DFT results

Crystal	Symmetry	Theory	Result
CrV5	Cmmm, #65	DFT-r2SCAN	interband contribution to ε2 at 3 eV 25; interband contribution to ε2 at 5 eV 8.5
MnCa4N4	Pnma, #62	r2SCAN shifted to the HSE06 gap	calculated blueshift of the absorption onset from the bandgap 0.01 eV; direct optical absorption onset E_onset at 10 μm⁻¹ 2.13 eV; direct optical absorption coefficient α at λ = 589 nm 5.9 per μm; maximum theoretical PV efficiency for a 0.5-micrometer-thick absorber (direct absorption only) 19.8 %
ScPd4In3	I4/mmm	DFT-r2SCAN	Fermi-level DOS projected onto Sc 3d orbitals (per eV per Sc atom) 0.58; Fermi-level DOS projected onto Pd 4d orbitals (per eV per Pd atom) 0.18; Fermi-level DOS projected onto In 5s orbitals (per eV per In atom) 0.060; Fermi-level DOS projected onto In 5p orbitals (per eV per In atom) 0.30
Cs4NaNp3O12	I4/mmm	r2SCAN+U	magnetic moment per atom 0.0 μ_B/atom